First-principles data

We ran r2SCAN meta-GGA on RbMoS<sub>2</sub> (R-3m) and found that its ρ is 4.49 g cm⁻³ and its cohesive energy is 4.04 eV atom⁻¹. We ran r²SCAN+rVV10 on NaLiN (I4/mmm) and found that its volume is 16.7 Å3/atom.